- Au adatom on suspended graphene with a double vacancy in which 4 of the edge carbons are substituted by N: HSE06+rVV10 on r²SCAN+rVV10 geometries (remark: the same calculation in r2SCAN+rVV10 missed its lab check) binding energy at the most stable site, relative to the free atom (positive = bound) 3.37 eV, energy relative to an adatom on the pristine sheet at its deepest site -3.06 eV
- lone ruthenium atom on a free-standing one-layer 1H-MoS2 membrane with a small pore of two neighbouring missing S columns: rev-vdW-DF2 on r²SCAN+rVV10 geometries (remark: the same calculation in r2SCAN+rVV10 missed its lab check) binding energy at the most stable site, relative to the free atom (positive = bound) 5.32 eV, energy at the top of the pass-through barrier, relative to the atom far from the sheet -4.09 eV, energy relative to an adatom on the pristine sheet at its deepest site -2.12 eV, E_TS for penetration vs. adatom on the pristine sheet -0.90 eV
- single Re atom on freestanding graphene with a double vacancy: RPBE on r²SCAN+rVV10 geometries (remark: the same calculation in r2SCAN+rVV10 missed its lab check; a second code binds it more weakly) binding energy at the most stable site, relative to the free atom (positive = bound) 6.83 eV, energy at the top of the pass-through barrier, relative to the atom far from the sheet -5.09 eV
- Al (Fm-3m), pair of substitutional silicon (replacing aluminum) and interstitial hydrogen atoms, cell with 108 lattice sites, defect–defect distance 3.29 Å, 3 bridging host atoms, H 6-fold coordinated to Al: r2SCAN (remark: not checked against measurements) E_bind (> 0 attractive, < 0 repulsive) -0.100 eV
- single Ag atom on freestanding 1T-SnS2 monolayer with one S vacancy in the top S layer: HSE06+rVV10 on r²SCAN+rVV10 geometries (remark: the same calculation in r2SCAN+rVV10 missed its lab check) binding energy at the most stable site, relative to the free atom (positive = bound) 2.02 eV, energy at the top of the pass-through barrier, relative to the atom far from the sheet -0.73 eV, energy relative to an adatom on the pristine sheet at its deepest site -0.49 eV, E_TS for penetration vs. adatom on the pristine sheet 0.80 eV
- one Cu atom on free-standing monolayer 1H-WSe2 with a vacancy of one W and all its six Se neighbours: rev-vdW-DF2 on r²SCAN+rVV10 geometries (remark: the same calculation in r2SCAN+rVV10 missed its lab check; the empty opening is metastable) binding energy at the most stable site, relative to the free atom (positive = bound) 4.16 eV, energy relative to an adatom on the pristine sheet at its deepest site -3.17 eV
- one molybdenum atom on an unsupported hexagonal BN monolayer with a 21.8° tilt boundary of five- and seven-membered rings, with B-B bonds: rev-vdW-DF2 on r²SCAN+rVV10 geometries (remark: the same calculation in r2SCAN+rVV10 missed its lab check) binding energy at the most stable site, relative to the free atom (positive = bound) 0.73 eV, energy at the top of the pass-through barrier, relative to the atom far from the sheet 1.63 eV, energy relative to an adatom on the pristine sheet at its deepest site -0.47 eV, E_TS for penetration vs. adatom on the pristine sheet 1.89 eV
- In single atom on pristine 1H-phase TaS2 monolayer, free-standing: rev-vdW-DF2 (remark: the same calculation in r2SCAN+rVV10 missed its lab check) binding energy at the most stable site, relative to the free atom (positive = bound) 3.19 eV, energy at the top of the pass-through barrier, relative to the atom far from the sheet 2.40 eV, energy at the most stable site relative to bulk In -0.76 eV, energy relative to bulk In at the transition state for passing through 4.82 eV
- lone Ag atom on free-standing graphene with a N–O alternately co-doped double vacancy (4 rim atoms substituted): HSE06+rVV10 on r²SCAN+rVV10 geometries (remark: the same calculation in r2SCAN+rVV10 missed its lab check) binding energy at the most stable site, relative to the free atom (positive = bound) 1.24 eV, energy at the top of the pass-through barrier, relative to the atom far from the sheet 0.16 eV, energy relative to an adatom on the pristine sheet at its deepest site -1.06 eV, E_TS for penetration vs. adatom on the pristine sheet 0.34 eV
- Y (single atom) / free-standing pristine 1L 1T-HfSe2: RPBE on r²SCAN+rVV10 geometries (remark: the same calculation in r2SCAN+rVV10 missed its lab check; may not be converged) binding energy at the most stable site, relative to the free atom (positive = bound) 3.74 eV, energy at the top of the pass-through barrier, relative to the atom far from the sheet -1.30 eV
- Mn adatom on free-standing graphene with a 21.8° tilt grain boundary of pentagon-heptagon pairs: r²SCAN+rVV10 (remark: this method missed its lab check) binding energy at the most stable site, relative to the free atom (positive = bound) 1.01 eV, energy at the top of the pass-through barrier, relative to the atom far from the sheet 4.18 eV, energy at the most stable site relative to bulk Mn 2.45 eV, energy relative to bulk Mn at the transition state for passing through 7.63 eV, energy relative to an adatom on the pristine sheet at its deepest site -0.60 eV, E_TS for penetration vs. adatom on the pristine sheet 4.59 eV
- one Ru atom on free-standing pristine graphene sheet under 6% biaxial tension: r²SCAN+rVV10 (remark: this method missed its lab check) binding energy at the most stable site, relative to the free atom (positive = bound) 2.22 eV, energy at the top of the pass-through barrier, relative to the atom far from the sheet 1.14 eV, energy at the most stable site relative to bulk Ru 4.46 eV, energy relative to bulk Ru at the transition state for passing through 7.82 eV
- Cu (Fm-3m), complex of two fluorine atoms replacing two copper atoms, 108-site supercell, 2.45 Å apart, on lattice sites 2.53 Å apart, sharing no host neighbours: RPBE on rescaled r²SCAN geometries (remark: the same calculation in r2SCAN missed its lab check on indium's pairs in Cu and Ag) E_bind (> 0 attractive, < 0 repulsive) 0.469 eV
- single Rh atom on freestanding graphene with a double vacancy: RPBE on r²SCAN+rVV10 geometries (remark: the same calculation in r2SCAN+rVV10 missed its lab check) binding energy at the most stable site, relative to the free atom (positive = bound) 5.51 eV, energy at the top of the pass-through barrier, relative to the atom far from the sheet -4.63 eV, energy relative to an adatom on the pristine sheet at its deepest site -4.60 eV, E_TS for penetration vs. adatom on the pristine sheet -3.73 eV
- one Nb adatom on unsupported graphene with a tri-vacancy: rev-vdW-DF2 on r²SCAN+rVV10 geometries (remark: the same calculation in r2SCAN+rVV10 missed its lab check) binding energy at the most stable site, relative to the free atom (positive = bound) 9.25 eV, energy at the top of the pass-through barrier, relative to the atom far from the sheet -9.24 eV, energy relative to an adatom on the pristine sheet at its deepest site -7.78 eV, E_TS for penetration vs. adatom on the pristine sheet -7.77 eV
- single K atom on a pristine 2D InSe sheet, one monolayer thick and freestanding: RPBE on r²SCAN+rVV10 geometries (remark: the same calculation in r2SCAN+rVV10 missed its lab check; may not be converged) binding energy at the most stable site, relative to the free atom (positive = bound) 1.28 eV, energy at the top of the pass-through barrier, relative to the atom far from the sheet 1.64 eV